DFT results

Within harmonic transition-state theory on r²SCAN+rVV10//rev-vdW-DF2, CH3N(CH2)NH2* → CH3N(CH)NH2* + H* on Co(0001) (remark: the same calculation in rev-vdW-DF2 missed its lab check on barriers) is found to have a decadic logarithm of the forward rate coefficient in s⁻¹ at 200 °C of 8.3, a decadic logarithm of the forward rate coefficient in s⁻¹ at 300 °C of 9.2, a decadic logarithm of the forward rate coefficient in s⁻¹ at 400 °C of 9.8 and a log10 of the reverse rate constant in s⁻¹ at 300 °C, per site at unit coverages of 7.3.

An O atom (neighbours Zn at 1.97 Å (which has 4 O), Zn at 2.03 Å (4 O), Zn at 2.04 Å (4 O), Zn at 2.14 Å (4 O); H at 2.28 Å; 2.28 Å from the defect) with the most spin in its sphere at interstitial H (charge 0; as H on metal; nearest metals Zn at 1.7 Å, Zn at 1.8 Å, Zn at 1.9 Å, Zn at 2.8 Å and Zn at 3.5 Å) in amorphous Ga-Zn oxide (Ga:Zn = 1:2) was studied in HSE06 on r²SCAN geometries (remark: a learned potential made the glass; the structure isn't a minimum in HSE06; this form is never the stable one in HSE06), where its contact hyperfine parameter for O-17 equals -55.0 MHz, its ¹⁷O hyperfine principal value (smallest in magnitude) equals -14.0 MHz, its principal value of A(¹⁷O) with the second-largest magnitude equals -15.0 MHz and its ¹⁷O HFC tensor principal value of greatest magnitude equals -137 MHz.

Within r²SCAN-D4//ωB97X-D3(BJ), the gas-phase dissociative electron attachment e⁻ + InMe3(OMe2) → InMe2(OMe2)⁻ (as loosely held pieces) + CH3 (remark: not checked against measurements) is found to have a reaction threshold energy from thermochemistry at 0 K of 1.57 eV.

Within ωB97M-V//ωB97X-D3(BJ), the dissociative attachment process e + SO2F2 → O + SOF2⁻ in the gas phase (remark: not checked against measurements) is found to have a reaction threshold energy from thermochemistry at 0 K of 2.98 eV.

Within detailed balance with unit sticking on rev-vdW-DF2, AlH2I* on Al-terminated Al3Ti(110) (remark: this method missed its lab check on binding energies) is found to have a log10 k_des (s⁻¹) at 200 °C of -3.8, a log10 k_des (s⁻¹) at 300 °C of -0.2 and a log10 k_des (s⁻¹) at 400 °C of 2.4.

Within DD-r²SCAN, Se on O's site in monoclinic HfO2 in P21/c (on the O site with 3 Hf neighbours at a mean 2.08 Å, net spin 1 μB at charge +1 and 0 μB at charge 0) (remark: it has rearranged away from the named sites; one charge is never the lowest (negative U); the host also self-traps holes; from an extrapolated curve; such barriers missed their lab check, and real ones can be far lower) is found to have a classical barrier to hole trapping by the defect in charge state 0, from configuration-coordinate curves of 0.70 eV.

the gas-phase silylation Al(CH3CH(CH3)O)(CH3)2 + Si2H6 → Al(CH3CH(CH3)O)(SiH3)(CH3) + SiH3CH3 was studied in ωB97X-D3(BJ), where its Al-Si bond length in the first product (bond formed by the reaction) equals 2.44 angstrom, its Al–Si Mayer bond order in the first product (new bond) equals 0.92, its Hirshfeld atomic charge of aluminum in product 1 equals 0.52 e, its interatomic distance R(Si-C) of the newly created bond in the second product equals 1.87 angstrom, its MBO of the newly formed Si–C bond in product 2 equals 1.10 and its Hirshfeld charge of the silicon atom in the second product equals 0.31 e.

Within r²SCAN with semicore states, an O atom (bonded to 1 In and 2 Ga at 1.81 to 2.35 Å) in amorphous mixed oxide of indium, gallium and zinc in the atomic proportions 4:1:1 (no defects, quench #2) (remark: such values missed their lab check; a learned potential made the glass) is found to have a ¹⁷O quadrupolar coupling constant C_Q of 4.74 MHz.